Computed values

Q: What does PET-OMat-S (machine-learned potential) give for Ta2Mo4RuIr in Pmmm?
A: The elastic Debye temperature is 360.7 K.

Q: What does r²SCAN give for Li$_{4}$Cl$_{3}$Br in Pm$\bar{3}$m?
A: The lattice constant a is 5.188 Å.